Compound; System; Theory; Remark; Lower bound on the base-10 logarithm of the uptake rate on Cu(111) relative to SiO₂ at 250 °C; Upper limit of log10 of the uptake rate on Cu(111) over that on SiO₂ at 250 °C
clean Cu(111) surface versus an a-SiO₂ surface with 4.1 OH groups per nm²; "initial uptake of MoCl5 after the inhibitor acetic acid (100 Pa; a full layer wherever it stays), precursor at 10 Pa"; transition-state theory on r2SCAN+rVV10 (no better than guessing on published processes); "this method missed its lab check on sticking probabilities; first steps on ideal surfaces, not a film's selectivity; one patch of a glass that a learned potential made; the limits are for a further step that takes 1 s or no time; the slab has a lower form; this approach missed its lab check on selectivity; uptake on Cu(111) is rough"; 6.2; 13.8